Simulation summary

PbCdBr2I2 (C2/m), sheet, 2 layers by rVV10 -> cleavage energy 0.26 J m-2
monoclinic Pt₇Cu₅ (No. 12) by r²SCAN -> density of states N(E) averaged over approximately EF ± 0.4 eV 0.853 states/eV per atom
trigonal TiSi₃O₈ (No. 143) by r2SCAN+D3(BJ) -> theoretical largest gap near EF 4.789 eV, theoretical energy gap between occupied and unoccupied states 4.789 eV
powellite (CaMoO₄), Lu at the Ca position (Lu_Ca), on 1 of 8 sublattice sites by r²SCAN -> total magnetization of the cell 1 Bohr magnetons, highest spin magnetic moment among all atomic sites 0.228 Bohr magnetons